| crystal | space group | system | functional | defect formation energy [eV] |
|---|---|---|---|---|
| SrMgS2O8 | R-3 | neutral O interstitial, 48-atom cell, from the pure elements | DFT-r2SCAN | 2.95 |